First-principles data

| crystal | space group | method | remark | ΔE$_{mix}$ vs. C2/c LaNbO$_4$ and C2/c YNbO$_4$ [meV per atom] |
|---|---|---|---|---|
| monoclinic LaNb$_2$O$_8$Y | C2, no. 5 | DFT-HSE06 | doubtful: it includes the strain energy of another functional's geometry | 13.43 |